Computed values

Crystal	Case	Method	Remark	Ideal coercive field from the steepest point of the switching energy profile, forward [MV/cm]	Intrinsic coercive field from the maximum slope of the switching path, backward [MV/cm]
noncentrosymmetric orthorhombic Pca2₁ polymorph of Hf0.5Zr0.5O2	(101) epitaxial film, biaxial strain of -3%, alloy modelled by one Hf16Zr16O64 SQS, spatially uniform switching by oxygen transit through the metal planes, via Pbcm	DFT-r2SCAN	the same calculation in r2SCAN+rVV10 missed its lab check; real films switch at far lower fields	13.7	13.8
polar orthorhombic (Pca21) HfO2 with N on 1.56% of the anion sites and H on 1.56% of the anion sites	stress-free, Hf32O62NH cell, uniform polarization reversal through the tetragonal structure	DFT-PBEsol	the same calculation in r2SCAN+rVV10 missed its lab check; real films switch at far lower fields	19.1	17.9
wurtzite GaN co-doped with Li (8.33% of cation sites) and Zr (16.7% of cation sites)	unstressed, one Ga36Zr8Li4N48 SQS, uniform polarity inversion across the flat-layer hexagonal state	r²SCAN+rVV10	this method missed its lab check; real films switch at far lower fields	22.6	24.8
cerium-doped HfO2 in the polar Pca2_1 phase, Ce on 12.5% of cation sites	(111)-oriented film at 0% epitaxial strain, biaxial, one Hf28Ce4O64 special quasirandom structure, uniform switching in which polar layers become spacers and vice versa	r²SCAN+rVV10	this method missed its lab check; another path to the same state is lower; real films switch at far lower fields	13.9	13.3
polar orthorhombic (Pca21) HfO2 with Sc on 6.25% of the cation sites and compensating vacancies on 1.56% of the O sites	(001) film with ε_xx = ε_yy = 0% in the film plane, one Hf30Sc2O63 SQS supercell, all polar units switched together via the tetragonal phase	r²SCAN+rVV10	this method missed its lab check; real films switch at far lower fields	15.9	15.2
polar orthorhombic (Pca21) Hf0.5Zr0.5O2 with uncompensated vacancies on 3.12% of the O sites	(001) film at -2% biaxial strain, one quasi-random Hf16Zr16O62 cell, uniform polarization reversal with oxygen crossing the cation planes, through Pbcm	DFT-r2SCAN	the same calculation in r2SCAN+rVV10 missed its lab check; real films switch at far lower fields	18.6	18.4
wurtzite GaN with Sr on 4.17% of the cation sites and Ti on 4.17% of the cation sites	stress-free, one quasi-random Ga44Sr2Ti2N48 cell, uniform polarization reversal through the layered hexagonal structure	DFT-PBEsol	the same calculation in r2SCAN+rVV10 missed its lab check; real films switch at far lower fields	36.6	36.8
wurtzite AlN with Y on 16.7% of the cation sites, with the dopants filling whole columns along c	stress-free, Al40Y8N48 cell, uniform polarization reversal through the layered hexagonal structure	DFT-PBEsol	the same calculation in r2SCAN+rVV10 missed its lab check; real films switch at far lower fields	28.0	28.0